Simulation summary

Br2Ni [P-3m1, no. 164], relaxed from the octahedral 1T phase | LDA (VWN) (remark: doubtful: it includes the strain energy of another functional's geometry) | energy relative to the P42/mnm structure 0.610 meV/atom
Br2Cr [C2/m, no. 12] | PET-OMat-S (machine-learned potential) (remark: not the ground state; doubtful: it includes the strain energy of another functional's geometry) | energy relative to the P42/mnm structure -24.49 meV/atom
face-centered cubic Ta | MACE-MPA-0 (machine-learned potential) | energy relative to the P42/mnm structure 224.9 meV/atom
rock-salt MgO | DFT (PBE) (remark: doubtful: it includes the strain energy of another functional's geometry) | energy relative to the P42/mnm structure -88.65 meV/atom
wurtzite OZn | PBEsol+D3(BJ) | energy relative to the P42/mnm structure -39.60 meV/atom
BeO [F-43m, no. 216] | DFT (PBE) | energy relative to the P42/mnm structure -4.55 meV/atom
S2V [Pa-3, no. 205] | MACE-MPA-0 (machine-learned potential) | energy relative to the P42/mnm structure 73.70 meV/atom
S2W [P2_1/c, no. 14] | MACE-MPA-0 (machine-learned potential) | energy relative to the P42/mnm structure -9.32 meV/atom